Calculated properties

clean (110) surface of tungsten, reaction MoOF4 → MoOF3* + F* at a full inhibitor layer of butanethiol (bound by BuSH → C4H9S* + ½ H2; 6.1 per nm²), surface cell area 1.48 nm², p = 10 Pa by transition-state theory on r²SCAN+rVV10 (remark: not checked against measurements; from a constrained structure, not a true saddle; the adsorbed precursor is ionized, so this holds only at about one per cell; the top may be a constrained point on the way into the layer; with estimated vibrations) => log10 of the net rate per site in s⁻¹, ignoring competing reactions (250 °C) -3.7, log10 of the net rate per site in s⁻¹, ignoring competing reactions (400 °C) -2.8, log10 of the net rate per site in s⁻¹, ignoring competing reactions (550 °C) -2.2
clean (0001) surface of ruthenium, reaction Al(iBu)3 → Al(iBu)2* + iBu* (Al(iBu)3 = triisobutylaluminium) at a full inhibitor layer of butanethiol (bound by BuSH → C4H9S* + ½ H2; 5.7 per nm²), less one molecule per cell,, surface cell area 1.57 nm², p = 10 Pa by transition-state theory on r²SCAN+rVV10 (remark: not checked against measurements; from a constrained structure, not a true saddle; with estimated vibrations) => log10 of the prefactor of the reaction from the adsorbed state in s⁻¹ (250 °C) 13.0, log10 of the rate constant of the reaction from the adsorbed state in s⁻¹ (250 °C) -23.6
methylated amorphous SiO2 (a model of SiOCH), with 2.8 Si-CH3 and 1.4 OH per nm², carrying the product of O-H* + Mo(cht)(CO)3 → O-Mo(CO)3(cht·H)*, reaction Mo(CO)3(cht·H)* + H2 → MoH(CO)3(cht·H)* + H* (with that H on an atom that held the fragment), 1.45 nm² cell by r²SCAN+rVV10 (remark: a product has no bond to the surface, and might desorb; one patch of a glass that a learned potential made; other bonds change too; the precursor's own reaction is doubtful; the slab may have a lower form) => length of the new H-O bond in the product 0.97 Å, length of the new Mo-H bond in the product 1.74 Å
clean, unfunctionalized surface of amorphous HfO<sub>2</sub>, tetrakis(dimethylamido)hafnium adsorbed on a full inhibitor layer of butanethiol (bound by BuSH → C4H9S* + H*; 0.8 per nm²), A = 1.19 nm² per cell by transition-state theory on HSE06-D3(BJ)//r²SCAN+rVV10 (remark: not checked against measurements; one patch of a glass that a learned potential made; with estimated vibrations) => Arrhenius activation energy of molecular desorption (250 °C) 3.26 eV, log10 of the rate constant of molecular desorption in s⁻¹ (150 °C) -16.3, log10 of the rate constant of molecular desorption in s⁻¹ (250 °C) -8.8, log10 of the rate constant of molecular desorption in s⁻¹ (350 °C) -3.8
clean (100)-oriented TiN surface, reaction [C2H5S]* + Ru(EtCp)2 → EtCp* + [C2H5S]Ru(EtCp) (Ru(EtCp)2 = bis(ethylcyclopentadienyl)ruthenium) at a full inhibitor layer of diethyl sulfide (bound by Et2S → C2H5S* + C2H5*; 2.2 per nm²), less one molecule per cell,, A = 1.78 nm² per cell by r²SCAN+rVV10 (remark: not checked against measurements) => reaction energy (from the separated reactants to the separated products) 2.38 eV
c(2×2)-Cl phase on Cu(100), half a monolayer in the fourfold hollow sites, reaction Ru(tmm)(CO)3 → Ru(tmm)(CO)2* + CO* (and then CO leaves to the gas; Ru(tmm)(CO)3 = tricarbonyl(trimethylenemethane)ruthenium), surface cell area 1.01 nm², p = 10 Pa by transition-state theory on r²SCAN+rVV10 (remark: this method missed its lab check on sticking probabilities; a higher saddle may lie on the way) => Arrhenius activation energy of the reaction from the adsorbed state (250 °C) 2.16 eV, log10 of the prefactor of the reaction from the adsorbed state in s⁻¹ (250 °C) 13.1, log10 of the rate constant of the reaction from the adsorbed state in s⁻¹ (250 °C) -7.8, log10 of the reverse rate constant in s⁻¹ (250 °C) 6.0, log10 of the reaction probability per collision (250 °C) -21.1
clean (110) surface of molybdenum, MoF6 adsorbed on a full inhibitor layer of butylphosphonic acid (bound by BuPO3H2 → PC4H10O3* + ½ H2; 5.9 per nm²), less one molecule per cell,, A = 1.54 nm² per cell by r²SCAN+rVV10 (remark: the adsorbed precursor is ionized, so this holds only at about one per cell; the reference layer relaxed to a lower form) => shortest distance from the molecule's Mo to an inhibitor's H 2.90 Å, height of the precursor's Mo above the undisturbed layer's top heavy atom 1.0 Å, net Bader charge of the adsorbed molecule -0.90 e
bare amorphous Al2O3, reaction Mo(PhEt)2 → Mo(PhEt)* + PhEt (Mo(PhEt)2 = bis(ethylbenzene)molybdenum), 1.11 nm² cell, gas at 10 Pa by transition-state theory on rev-vdW-DF2//r²SCAN+rVV10 (remark: this method missed its lab check on sticking probabilities; a lower path may exist; from a constrained structure, not a true saddle; one patch of a glass that a learned potential made; with estimated vibrations) => log10 of the reaction probability per collision (250 °C) -6.9